* ordered Ga$_{0.6}$Al$_{0.4}$P$_{0.4}$As$_{0.6}$ [C2], Fe$_{Ga}$ (next to 3 As and 1 P), 1 in 9: DFT (r2SCAN) unit-cell edge length a 12.48 angstrom, lattice constant b 5.587 angstrom, unit-cell parameter c 8.826 angstrom, average nearest-neighbor distance at the 4-coordinate dopant site 2.407 angstrom, change in cell volume per atom -0.099 %
* ordered Sn$_{0.25}$Ge$_{0.75}$O$_2$ [C2], In$_{Ge}$ (site 2 of 2), 1 in 6: DFT (PBEsol) unit-cell edge length a 7.197 angstrom, lattice constant b 7.030 angstrom, unit-cell parameter c 7.601 angstrom, average nearest-neighbor distance at the 4-coordinate dopant site 2.031 angstrom, change in cell volume per atom 4.297 %
* SrZn$_2$ intermetallic, (10$\bar{1}$1) surface slab, about 14 Å thick, with Ca for the outermost Sr: HISS work function φ 2.94 eV
* Ge$_2$O$_8$TaY [I$\bar{4}$m2], V$_{Ge}^{×}$ (site 2 of 2), 36-atom cell: SCAN calculated largest gap near E$_F$ 2.617 eV, calculated E$_{gap}$ (HOMO-LUMO) 2.617 eV